Computed values

We ran r2SCAN+D3(BJ)-ATM on La₈Sb₃As₂S₃ (space group C2/m) and found that its atomic volume is 30.0 A^3/atom.

When ordered ZnS₀.₂₅Se₀.₂₅Te₀.₅ (space group P4̄m2) is calculated with HSE, the calculated bandgap is 1.93 eV.

When a neutral Ni-on-S antisite (site 2 of 4) in Zr₂NiS₄ (space group Cm) (35-atom cell, μi = μi(pure element)) is calculated with GAM (remark: doubtful: it includes the strain energy of another functional's geometry), the formation enthalpy is 3.34 eV.

We ran GGA-PBEsol on the (001) surface of BaTeSe2 (space group C2/c) (14.4 Å film) and found that its electron affinity χ is 4.35 eV.

When Y3CuAg2Al3 (space group P-62m) is calculated with GGA-PBEsol, the N(E) within ~0.4 eV of EF is 0.559 states/eV per atom and the ΔE_mix vs. P6̄2m YAgAl and P6̄2m YCuAl is -12.55 meV atom⁻¹.

When CrP₂ (space group C2/m) is calculated with PET-MAD-S 1.6 (machine-learned potential), the atomic volume is 12.6 A^3/atom.

We ran GGA-PBEsol on Mn₃Cr₅Fe₃Si₅ (space group R3m) (remark: doubtful) and found that its N(E) within ~0.4 eV of EF is 0.893 states/eV per atom, its spin polarization near the Fermi level is 43.27 % and its maximum local spin moment is 2.063 μB.

When Fe₃CoNi (space group P4mm) is calculated with GGA-PBEsol, the magnetic moment per atom is 1.75 Bohr magnetons per atom.

We ran r²SCAN on the (100) surface of HfPt2Cu (space group Pmmn) (9.1 Å film) and found that its surface energy γ is 1.77 J/m².

When a (101̄0)-oriented Sc₄Pd₂CuIn surface (space group R3̄m) (6.8 Å slab) is calculated with GGA-PBEsol, the surface energy γ is 1.46 J/m².

When a (100)-oriented Ag₄Zn₃ surface (space group I4/mmm) (4.6 Å slab) is calculated with HSE (remark: doubtful), the N(E) within ~0.2 eV of EF is 0.342 states/eV per atom.

We ran r²SCAN on InSn5Ge6Si4 (space group P1) (middle pair) (remark: doubtful: the reference from which the result counts may be unsound) and found that its pair interaction energy (negative = attractive) is 0.128 eV.

We ran PET-MAD-S 1.6 (machine-learned potential) on Ta4Mo5 (space group I4/mmm) and found that its frequency of the lowest Γ-point optical mode (negative values denote imaginary frequencies) is 87.79 cm-1.

When Cu substituting for Ru in SrRuGe3 (space group I4mm) (1 in 5) is calculated with SevenNet-l3i5 (machine-learned potential), the substitutional energy is 0.34 eV.

We ran r²SCAN on a substitutional P impurity at the Se site in InSbSe₂ (space group R3̄m) (substituted fraction x = 1/14) and found that its substitutional energy is 0.76 eV.

We ran HISS on the (110) surface of In2GeTe (space group I-42d) (9.0 Å film) and found that its calculated bandgap is 1.46 eV.